Calculated properties

| Crystal | Symmetry | Method | ΔHf [eV/atom] |
|---|---|---|---|
| InSbSe₂Te | R3m | PBE+D3(BJ) | -0.29 |